Calculated properties

Crystal	Symmetry	Case	Functional	Remark	Result
chalcopyrite CuInS₂	-	zirconium atom occupying a copper lattice site, 1 of 8 replaced	GAM	doubtful: it includes the strain energy of another functional's geometry	substitution energy 1.26 eV
KRuTeO6	P312	neutral O vacancy, 27-atom cell	PBEsol	not the ground state; doubtful: the cell isn't fully relaxed	density of states within about 0.4 eV of the Fermi level 0.241 states/eV per atom; spin polarisation near the Fermi level 8.04 %; net spin moment of the cell 4.988 μB; largest spin moment on one atom 1.493 μB
Pt4CuGa	C2/m	(100) surface, 16.5 Å film	PBEsol	-	work function 5.65 eV
D019 Co3Pt	P63/mmc	(0001) surface, 8.2 Å film	LDA	-	theoretical band gap 0.00 eV
W2Mo8Cr	C2/m	(001) surface, 13.4 Å film	PBEsol	-	density of states within about 0.2 eV of the Fermi level 0.818 states/eV per atom
hexagonal VNiGa	P6₃/mmc	(112̄0) surface, 6.2 Å slab	HSEsol+SOC	-	density of states within about 0.2 eV of the Fermi level 0.402 states/eV per atom
tetragonal BaYIn₂	P4/mmm	neutral vacant barium site, cell size N_atoms = 32	r²SCAN+SOC	-	density of states within about 0.4 eV of the Fermi level 0.600 states/eV per atom
monoclinic CuAlSTe	Cc	selenium atom occupying a tellurium lattice site, 1 of 10 replaced	DD-RSH-CAM	-	theoretical widest gap near the Fermi level 2.889 eV; theoretical gap between filled and empty levels 2.889 eV